Al3 Hf2 Ir3 Mg3 Zr1 (space group Imm2, no. 44) by HSE => volume 16.3 Å³ per atom
Sc2 Te1 (space group P63mc, no. 186) by HSE => lowest optical phonon at the zone centre (negative if imaginary) 50.48 cm⁻¹
V3Mn6Al2Ga (space group Immm) by PBEsol+DMFT => largest lasting moment of a d shell in the paramagnet 1.586 μB, largest instantaneous moment of a d shell 2.551 μB, mass enhancement of the quasiparticles 3.013
4H-SiC (space group P63mc, no. 186) by HSE12 => calculated smallest direct gap 4.744 eV [measured: SiC (3C, F-43m): smallest direct gap 6.0 eV (298 K)]